First-principles data

Within PET-OMat-S (machine-learned potential), RhRbCsCl4Br2 in I-4m2, tetragonal is found to have a stiffness matrix element C44 of 7.11 GPa, a Poisson's ratio (Voigt–Reuss–Hill average) of 0.288, a polycrystalline P-wave velocity of 2.134 km/s, a speed of sound (shear waves, polycrystal) of 1.164 km/s and a Debye temperature derived from elastic moduli of 121.5 K.
Within HSE06+D3, bromoform (CHBr3) in P6_3, hexagonal (at 3 GPa) (remark: without LO-TO splitting) is found to have a top zone-centre optical mode of 3177 cm-1.